Simulation summary

Compound  Symmetry  Case  Functional  Remark  Result
monoclinic hafnia  P2₁/c, No. 14  Ru incorporated on the Hf sublattice, spin magnetic moments of 1 and 0 μB in charge states -3 and -4, respectively, metastable in charge state -3  r²SCAN  one charge is never the lowest (negative U); such energies were too low in their lab check  E_abs for electron photoemission to the conduction band from q = -4 (vertical) 2.26 eV
sapphire (aluminum oxide)  -  Co interstitial defect, total spin moment of 0 μB in the -1 charge state and 1 μB in the -2 charge state  HSE  a lower electronic state was found; such energies were too low in their lab check  E_abs for electron photoemission to the conduction band from q = -2 (vertical) 3.55 eV; classical (Franck-Condon) emission energy for radiative hole capture at charge -2 4.56 eV
alpha-quartz silicon dioxide  -  As–H defect pair (As_Si–Hᵢ), total spin moment of 0 μB in the 0 charge state and 1 μB in the -1 charge state  HISS  it has rearranged away from the named sites; one charge is never the lowest (negative U); such values missed their lab check  E_abs for electron photoemission to the conduction band from q = -1 (vertical) 4.04 eV; classical (Franck-Condon) emission energy for radiative hole capture at charge -1 4.93 eV
β-silicon nitride  -  As incorporated on the N sublattice, N site in a shell of 3 Si, mean radius 1.74 Å, charge states -3 and -4 with net moments of 1 μB and 0 μB respectively  r²SCAN  it has rearranged away from the named sites; one charge is never the lowest (negative U); an unsure charge correction; such energies were too low in their lab check  E_abs for electron photoemission to the conduction band from q = -4 (vertical) 1.52 eV; classical (Franck-Condon) emission energy for radiative hole capture at charge -4 3.47 eV
wurtzite gallium(III) nitride  P6₃mc, No. 186  O interstitial defect, spin magnetic moments of 1 and 0 μB in charge states -1 and -2, respectively, metastable in charge state -2  HISS  one charge is never the lowest (negative U); such values missed their lab check  E_abs for electron photoemission to the conduction band from q = -2 (vertical) 2.43 eV; classical (Franck-Condon) emission energy for radiative hole capture at charge -2 1.63 eV
monoclinic zirconium dioxide  P2₁/c, No. 14  F interstitial defect, spin magnetic moments of 1 and 0 μB in charge states 0 and -1, respectively, metastable in charge state 0  HSE  the host also self-traps holes; such energies were too low in their lab check  vertical excitation energy from the VBM to the defect level, initial charge state 0 2.86 eV
β-Ga2O3  C2/m  Te on O's site, on the O site with 4 Ga neighbours at a mean 2.01 Å, net spin 0 μB at charge +6 and 1 μB at charge +5, in a metastable form at charge +5  DD-r²SCAN  it has rearranged away from the named sites; the same atoms are lower as another defect; one charge is never the lowest (negative U); an unsure charge correction; such values missed their lab check  E_abs for electron photoemission to the conduction band from q = +5 (vertical) 5.06 eV
zinc-blende SiGe  F-43m  vacancy of Ge next to interstitial F, an ordered alloy, net spin 2 μB at charge -1 and 1 μB at charge -2  HSE  the spin is unsure; such energies were too low in their lab check  E_abs for electron photoemission to the conduction band from q = -2 (vertical) 0.24 eV; classical (Franck-Condon) emission energy for radiative hole capture at charge -2 0.85 eV
c-silicon  -  In–vacancy pair (In_Si–V_Si), total spin moment of 2 μB in the -1 charge state and 1 μB in the -2 charge state  DD-r²SCAN  it has rearranged away from the named sites; the spin is unsure; such values missed their lab check  E_abs for electron photoemission to the conduction band from q = -2 (vertical) 0.07 eV; classical (Franck-Condon) emission energy for radiative hole capture at charge -2 1.08 eV
IGZO  P2/m, No. 10  W incorporated on the In sublattice, ordered-cation cell, In site, coordination number 6 (O), d_avg = 2.19 Å, M = 1 μB (q = +2), M = 2 μB (q = +1)  HISS  such values missed their lab check  E_abs for electron photoemission to the conduction band from q = +1 (vertical) 2.07 eV; classical (Franck-Condon) emission energy for radiative hole capture at charge +1 1.98 eV
B4 zinc(II) oxide  -  vacancy–H defect pair (V_O–Hᵢ), spin magnetic moments of 0 and 1 μB in charge states +3 and +2, respectively, metastable in charge state +3  HISS  one charge is never the lowest (negative U); the pair isn't bound at some charges; such values missed their lab check  E_abs for electron photoemission to the conduction band from q = +2 (vertical) 2.94 eV; classical (Franck-Condon) emission energy for radiative hole capture at charge +2 0.53 eV
zinc-blende GaAs  F-43m  interstitial Ir, net spin 1 μB at charge 0 and 0 μB at charge -1  HSE  such energies were too low in their lab check  E_abs for electron photoemission to the conduction band from q = -1 (vertical) 0.49 eV; classical (Franck-Condon) emission energy for radiative hole capture at charge -1 0.86 eV; vertical excitation energy from the VBM to the defect level, initial charge state 0 1.33 eV